Formula, System, Theory, Remark, Mean harmonic wavenumber weighted by IR intensity [cm⁻¹]
"SiO2(101) (α-cristobalite, 4.9 single silanols/nm²)", "band of the bend of OH bonded to Si (mixed with the Si-O stretch of OH bonded to Si; motion of the slab's own bonds; the lower in wavenumber of 2 such; 2 modes per cell) at the reacting site after the step O-SiMe3* + MoO2Cl2 → O-MoO2Cl* + SiMe3Cl (earlier: SiMe3(NMe2) binds at O-H and loses NMe2 as HNMe2), 1.6 nm² surface cell", rev-vdW-DF2, "such values missed their lab check in r2SCAN+rVV10; the product may have lower forms; less sure, as it couples to atoms that were held", 845